First-principles data

- Na₂GeO₃ [Cmc2₁], under 10 GPa: r²SCAN directional harmonic mean hole mass ⟨1/mh*⟩⁻¹ 3.119 m_0
- ZrC₂O₆ [C222]: GGA-PBE (remark: doubtful) directional harmonic mean hole mass ⟨1/mh*⟩⁻¹ 2.297 m_0
- AlGa₄P₅ [Cm], +2% biaxial strain in (001), no Poisson relaxation: GGA-PBEsol directional harmonic mean hole mass ⟨1/mh*⟩⁻¹ 0.198 m_0
- CaCO₃ [Pnma]: r²SCAN (remark: doubtful) directional harmonic mean hole mass ⟨1/mh*⟩⁻¹ 2.765 m_0
- Ga7AlSb8 [Pmm2], -2.4% biaxial strain in the (001) plane, other dimensions held: GGA-PBEsol directional harmonic mean hole mass ⟨1/mh*⟩⁻¹ 0.064 m_0, E_strain 13.60 meV/atom, mean in-plane stress σ∥ (positive = tensile) -3.226 GPa
- Ag₂Mg₃S₄ [P4̄3m]: PBE+D3(BJ) directional harmonic mean hole mass ⟨1/mh*⟩⁻¹ 0.355 m_0, G_VRH 11.66 GPa, Hill-averaged Young's modulus 32.61 GPa, C11 71.46 GPa, C12 44.69 GPa
- Ga₂Sc₂YN₅ [Imm2], under uniaxial strain of +0.8% in the [001] direction: r2SCAN+D3(BJ) directional harmonic mean hole mass ⟨1/mh*⟩⁻¹ 0.448 m_0, E_strain 0.733 meV/atom, tension-positive uniaxial stress 2.538 GPa
- Hf₄S₇Se [Pm]: GGA-PBE directional harmonic mean hole mass ⟨1/mh*⟩⁻¹ 0.338 m_0